DFT results

| Compound | Symmetry | Method | Remark | Pugh's ratio B/G | Longitudinal acoustic velocity [km/s] | Shear wave velocity [km/s] | Mean sound velocity v_m [km/s] | Debye temp. [K] | Minimal lattice thermal conductivity (k_min) [W/m·K] |
|---|---|---|---|---|---|---|---|---|---|
| SrFeRuAs2 | I-4m2 | r²SCAN | metallic, and in good metals electrons carry most of the heat | 2.59 | 4.23 | 2.14 | 2.40 | 264 | 0.65 |
| AuSiSrZn2 | #107 | r²SCAN | metallic, and in good metals electrons carry most of the heat | 1.97 | 4.19 | 2.31 | 2.57 | 283 | 0.67 |
| PdS2O7 | P21/c | r²SCAN | - | 1.48 | 4.02 | 2.40 | 2.66 | 335 | 0.88 |
| L12 Mn3Ir | Pm-3m | r²SCAN | metallic, and in good metals electrons carry most of the heat | 1.53 | 5.02 | 2.97 | 3.29 | 407 | 1.1 |
| AgSr2Zn2 | #12 | r²SCAN | metallic, and in good metals electrons carry most of the heat | 2.28 | 3.17 | 1.67 | 1.86 | 183 | 0.39 |
| AuBa6Cu | #163 | r²SCAN | metallic, and in good metals electrons carry most of the heat | 1.63 | 2.31 | 1.34 | 1.49 | 118 | 0.20 |
| GaLa3Si | #11 | r²SCAN | metallic, and in good metals electrons carry most of the heat | 1.75 | 3.23 | 1.84 | 2.04 | 200 | 0.42 |
| FeGe2Sr | #11 | r²SCAN | metallic, and in good metals electrons carry most of the heat | 2.15 | 4.20 | 2.25 | 2.51 | 271 | 0.64 |